Q: What does r2SCANh give for Cs2SrSn2S4 (C2/m)?
A: The calculated bandgap is 1.5 eV.

Q: What does r2SCAN+rVV10 give for the (110) surface of TaRuFeAl (F-43m) (17.0 Å film)?
A: The calculated bandgap is 0.0 eV.